Calculated properties

| crystal | symmetry | case | functional | density of states N(E) averaged over approximately EF ± 0.4 eV [states/eV per atom] |
|---|---|---|---|---|
| ordered W1.5Mo1.5Pt | P4mm, #99 | Ga_{Pt} (next to 4 Mo and 8 W), substituted fraction x = 1/8 | r²SCAN | 0.698 |